Computed values

Q: What does PBE give for an atomically thin sheet of W2Mo2S7Se (+1% biaxial strain in its plane) (remark: doubtful)?
A: The CBM depth below vacuum is 4.14 eV.

Task: estimate the PBEsol result for Au3Cu4 (space group Imm2) (+2% biaxial strain in the (001) plane, other dimensions held).
Answer: calculated E_gap 0.00 eV

Task: estimate the LDA result for PbGeTi2O6 (space group P4/mmm) (at 5 GPa) (remark: doubtful).
Answer: conduction-band effective mass 0.60 m0

In the lab, unstrained AlSb (zincblende, F-43m) shows a smallest direct gap of 2.3 eV (0 K, at zone centre).
Q: What does GW (G0W0 from PBEsol) give for AlSb (space group F-43m) (+1.6% uniaxial strain along [110])?
A: The calculated minimum direct energy gap is 1.897 eV.

Task: estimate the SevenNet-l3i5 (machine-learned potential) result for the Th-Ag compound Th2Ag (space group I4/mcm).
Answer: min. optical phonon freq. at Γ (imag. as negative) 38.97 1/cm

Task: estimate the PBE result for the Sc-Hf compound ScHf3 (space group P63/mmc).
Answer: V/N 22.6 Å3/atom

Q: What does SevenNet-l3i5 (machine-learned potential) give for zinc silver germanide (ZnAg2Ge) (space group Fm-3m) (remark: without LO-TO splitting)?
A: The top zone-centre optical mode is 120 1/cm.

Q: What does PBE give for thiospinel Co3S4 (+2% biaxial strain in the (001) plane, other dimensions held)?
A: The ⟨dNN⟩ is 2.195 Å, the minimum distance from S to its nearest neighbors is 2.163 Å and the longest S–neighbour distance in the first coordination sphere is 2.287 Å.

Task: estimate the PBEsol result for an atomically thin sheet of ordered TiTe1.5S0.5.
Answer: WF 5.04 eV

Q: What does PBEsol give for the Co-Ni-Cu compound CoNi2Cu (space group P2/m) (-3.6% biaxial strain in the (010) plane) (remark: doubtful)?
A: The ε⊥ (normal to the (010) plane) is 3.168 %.

Q: What does r2SCAN+D4 give for KBa4Sb3O (space group I4/mcm) (-0.75% biaxial strain in the (010) plane)?
A: The calculated minimum direct energy gap is 1.342 eV.

Task: estimate the PBE result for SrZnVO4 (space group I4mm).
Answer: magnetic moment 0.11 Bohr magnetons per atom

Q: What does r²SCAN give for yttrium lutetium gallium nitride (Y2Lu5GaN8) (space group P4/mmm)?
A: The min. optical phonon freq. at Γ (imag. as negative) is -222.1 1/cm.

Q: What does LDA give for tungsten hafnium oxide (WHfO4) (space group Cmmm) (+2.4% biaxial strain in the (001) plane, other dimensions held)?
A: The calculated E_gap is 0.00 eV.

Task: estimate the PBEsol result for the La-Au-Al compound LaAuAl3 (space group I4mm) (at 3 GPa).
Answer: relative volume change -2.982 %

Q: What does PBEsol give for HfTiO4 (space group P21) (+3% uniaxial strain along [001], other dimensions held)?
A: The strain-induced change in total energy is 7.962 meV atom⁻¹ and the uniaxial stress (tension positive) is 8.645 GPa.

Q: What does PBE give for Mo2Ti2CN3 (space group P3m1)?
A: The calculated E_gap is 0.00 eV.

Task: estimate the PET-OMAD-S (machine-learned potential) result for SbAlNP (space group P3m1).
Answer: formation energy per atom -0.03 eV atom⁻¹

Q: What does PBEsol give for KAuS (space group Cmcm)?
A: The conduction-band effective mass is 0.45 m0.

Task: estimate the WC result for A-La2O3 (remark: doubtful).
Answer: conduction-band effective mass 1.35 m0

Q: What does PBE give for scandium gallium aluminum oxide (Sc2GaAlO6) (space group R3)?
A: The G_Hill is 82.51 GPa, the VRH Young's modulus is 213.9 GPa, the C11 is 330.7 GPa, the C12 is 159.1 GPa and the C13 is 95.94 GPa.

Task: estimate the PBE result for Sc3GaN4 (space group Cmmm).
Answer: V/N 11.1 Å3/atom

Task: estimate the PBE result for scandium titanium oxide (ScTiO3) (space group R-3c).
Answer: V/N 11.1 Å3/atom

Task: estimate the HSEsol result for Mg6S4SeTe (space group P3m1).
Answer: calculated E_gap 1.96 eV